{"formula": "Mg₂SnSiAs₄", "sg": "I4̄, no. 82", "case": "-1% biaxial strain parallel to (100)", "xc": "GGA-PBEsol", "hole mass (harmonic mean over directions) [m_e]": 0.244, "median energy of the optical transitions [eV]": 3.572, "energy relative to the unstrained cell [meV/atom]": 1.193, "mean in-plane stress, positive in tension [GPa]": -0.744}
{"formula": "C4H12Br4CuN2", "sg": "C2/c", "case": "at 6 GPa", "xc": "HSE06+D3", "lowest optical phonon at the zone centre (negative if imaginary) [cm⁻¹]": 40.85}
{"formula": "calcium lead sulfide CaPb₂S₃", "sg": "I4/mmm, no. 139", "xc": "r²SCAN", "formation energy [eV/atom]": -1.26}
{"formula": "Hg₂PbSiAs₄", "sg": "I4̄2m, no. 121", "xc": "WC", "density of states within about 0.2 eV of the Fermi level [states/eV per atom]": 0.230}